First-principles data

With CCSD(T)//ωB97X-D3(BJ), we obtain for IrCl2Br⁻ formation by electron attachment to gas-phase IrCl2Br2 with loss of a neutral bromine atom (remark: not checked against measurements; a ground state's spin is unsure) an E_th (thermochemical, 0 K) of -1.76 eV.
With B2GP-PLYP-D3(BJ)//ωB97X-D3(BJ), we obtain for GeH⁻ formation by electron attachment to gas-phase GeH2 with loss of a neutral hydrogen atom (remark: not checked against measurements) an E_th (thermochemical, 0 K) of 1.76 eV.
With ωB97M-V//ωB97X-D3(BJ), we obtain for the gas-phase dissociative electron attachment e⁻ + SeH(NHMe) → SeH⁻ + NHMe (remark: not checked against measurements) an E_th (thermochemical, 0 K) of 0.08 eV.
With ωB97M-V//ωB97X-D3(BJ), we obtain for Br⁺ fragment ion production via e⁻ + TaClBr4 → TaClBr3 + Br⁺ + 2e⁻ in the gas phase (remark: not checked against measurements; far from the other functionals) an E_th (thermochemical, 0 K) of 14.36 eV.
With B2GP-PLYP-D3(BJ)//ωB97X-D3(BJ), we obtain for the formation of the OsH⁺/H⁻ ion pair in electron collisions with free OsH2 molecules (remark: not checked against measurements) an E_th (thermochemical, 0 K) of 10.45 eV.
Calculations on the gas-phase dissociative electron attachment e⁻ + Ta(OEt) → Ta + OEt⁻ with CCSD(T)//ωB97X-D3(BJ) (remark: not checked against measurements; includes a large, rough spin-orbit shift; spin-contaminated; an atom's spin-orbit lowering may be too small) yield an E_th (thermochemical, 0 K) of 2.80 eV.
Calculations on the gas-phase dissociative electron attachment e⁻ + AlMe(NHMe) → AlMe + NHMe⁻ with r²SCAN-D4//ωB97X-D3(BJ) (remark: not checked against measurements) yield an E_th (thermochemical, 0 K) of 2.53 eV.
With PBE0-D3(BJ)//ωB97X-D3(BJ), we obtain for ZrFCl⁻ formation by electron attachment to gas-phase ZrF2Cl with loss of a neutral fluorine atom (remark: not checked against measurements; a ground state's spin is unsure) an E_th (thermochemical, 0 K) of 5.65 eV.
With ωB97M-V//ωB97X-D3(BJ), we obtain for dissociative electron attachment to gas-phase RuH2(CO) yielding H⁻ and RuH(CO) (remark: not checked against measurements) an E_th (thermochemical, 0 K) of 2.09 eV.
Calculations on the gas-phase ion-pair formation e⁻ + GaMe(SH) → GaMe⁺ + SH⁻ + e⁻ with CCSD(T)//ωB97X-D3(BJ) (remark: not checked against measurements) yield an E_th (thermochemical, 0 K) of 7.62 eV.
Calculations on the gas-phase dissociative ionization e⁻ + AlH(SiMe3) → Al(SiMe3)⁺ + H + 2 e⁻ with r²SCAN-D4//ωB97X-D3(BJ) (remark: not checked against measurements) yield an E_th (thermochemical, 0 K) of 8.91 eV.
With PBE0-D3(BJ)//ωB97X-D3(BJ), we obtain for the formation of the MoO2Br⁺/Cl⁻ ion pair in electron collisions with free MoO2ClBr molecules (remark: not checked against measurements) an E_th (thermochemical, 0 K) of 9.90 eV.
Calculations on the gas-phase dissociative electron attachment e⁻ + GeCl3(OtBu) → GeCl2(OtBu) + Cl⁻ with B2GP-PLYP-D3(BJ)//ωB97X-D3(BJ) (remark: not checked against measurements) yield an E_th (thermochemical, 0 K) of 0.34 eV.
With r²SCAN-D4//ωB97X-D3(BJ), we obtain for gas-phase dissociative attachment (e + GeH3(NiPr2) → NiPr2⁻ + GeH3) (remark: not checked against measurements) an E_th (thermochemical, 0 K) of 1.96 eV.
Calculations on the gas-phase DEA pathway of W(NH2)3 with W(NH2)2⁻ as the ionic fragment and NH2 as the neutral fragment with PBE0-D3(BJ)//ωB97X-D3(BJ) (remark: not checked against measurements) yield an E_th (thermochemical, 0 K) of 3.55 eV.
Calculations on the gas-phase dissociative ionization e⁻ + Sn(nBu)Cl2 → SnCl2⁺ + nBu + 2 e⁻ with r²SCAN-D4//ωB97X-D3(BJ) (remark: not checked against measurements) yield an E_th (thermochemical, 0 K) of 10.65 eV.
Calculations on the gas-phase dissociative electron attachment e⁻ + SiMe2F2 → SiMe2F⁻ + F with CCSD(T)//ωB97X-D3(BJ) (remark: not checked against measurements) yield an E_th (thermochemical, 0 K) of 5.87 eV.
Calculations on the gas-phase dissociative electron attachment e⁻ + GeCl2(OMe) → GeCl(OMe)⁻ + Cl with B2GP-PLYP-D3(BJ)//ωB97X-D3(BJ) (remark: not checked against measurements) yield an E_th (thermochemical, 0 K) of 1.05 eV.
Calculations on Cl⁺ fragment ion production via e⁻ + GeHFCl2 → GeHFCl + Cl⁺ + 2e⁻ in the gas phase with r²SCAN-D4//ωB97X-D3(BJ) (remark: not checked against measurements) yield an E_th (thermochemical, 0 K) of 17.00 eV.
Calculations on the gas-phase dissociative ionization e⁻ + IrO3 → IrO2 + O⁺ + 2 e⁻ with r²SCAN-D4//ωB97X-D3(BJ) (remark: not checked against measurements; the double hybrid and the other functionals disagree) yield an E_th (thermochemical, 0 K) of 18.75 eV.
With r²SCAN-D4//ωB97X-D3(BJ), we obtain for the gas-phase dissociative electron attachment e⁻ + Sn(tBu) → Sn⁻ + tBu (remark: not checked against measurements) an E_th (thermochemical, 0 K) of 0.21 eV.
Calculations on the gas-phase dissociative electron attachment e⁻ + Mo(tBu)Cl5 → Mo(tBu)Cl4 + Cl⁻ with r²SCAN-D4//ωB97X-D3(BJ) (remark: not checked against measurements; the neutral has a lower form) yield an E_th (thermochemical, 0 K) of -1.93 eV.
Calculations on the gas-phase dissociative ionization e⁻ + TaF4(NHtBu) → TaF3(NHtBu)⁺ + F + 2 e⁻ with PBE0-D3(BJ)//ωB97X-D3(BJ) (remark: not checked against measurements) yield an E_th (thermochemical, 0 K) of 12.22 eV.
Calculations on the formation of the TaO2⁺/H⁻ ion pair in electron collisions with free TaO2H molecules with ωB97M-V//ωB97X-D3(BJ) (remark: not checked against measurements) yield an E_th (thermochemical, 0 K) of 10.93 eV.
Calculations on the formation of the SiHCl2⁺/Cl⁻ ion pair in electron collisions with free SiHCl3 molecules with B2GP-PLYP-D3(BJ)//ωB97X-D3(BJ) (remark: not checked against measurements) yield an E_th (thermochemical, 0 K) of 8.91 eV.
With r²SCAN-D4//ωB97X-D3(BJ), we obtain for electron-impact cracking of MoO2(OH)2 gas to MoO2(OH)⁺ + OH + 2e⁻ (remark: not checked against measurements) an E_th (thermochemical, 0 K) of 13.55 eV.
Calculations on the gas-phase dissociative ionization e⁻ + TaMe3 → TaMe2 + CH3⁺ + 2 e⁻ with ωB97M-V//ωB97X-D3(BJ) (remark: not checked against measurements; a ground state's spin is unsure; spin-contaminated) yield an E_th (thermochemical, 0 K) of 12.85 eV.
With ωB97M-V//ωB97X-D3(BJ), we obtain for the gas-phase dissociative electron attachment e⁻ + GaMe(NH2)2 → GaMe(NH2) + NH2⁻ (remark: not checked against measurements) an E_th (thermochemical, 0 K) of 3.21 eV.
With B2GP-PLYP-D3(BJ)//ωB97X-D3(BJ), we obtain for the gas-phase dissociative ionization e⁻ + SiMe(OSiH3) → SiMe⁺ + SiH3O + 2 e⁻ (remark: not checked against measurements) an E_th (thermochemical, 0 K) of 12.39 eV.
Calculations on the gas-phase dissociative ionization e⁻ + AlH2(iBu) → AlH2⁺ + iBu + 2 e⁻ with B2GP-PLYP-D3(BJ)//ωB97X-D3(BJ) (remark: not checked against measurements) yield an E_th (thermochemical, 0 K) of 10.31 eV.
With ωB97M-V//ωB97X-D3(BJ), we obtain for formation of C3H5⁻ (allyl anion) and neutral Ir by DEA to gaseous Ir(allyl) (remark: not checked against measurements; unsure, as CCSD(T) disagrees; includes a large, rough spin-orbit shift) an E_th (thermochemical, 0 K) of 2.43 eV.
With B2GP-PLYP-D3(BJ)//ωB97X-D3(BJ), we obtain for the gas-phase dipolar dissociation e⁻ + Co(NH2) → Co⁺ + NH2⁻ + e⁻ (remark: not checked against measurements) an E_th (thermochemical, 0 K) of 9.08 eV.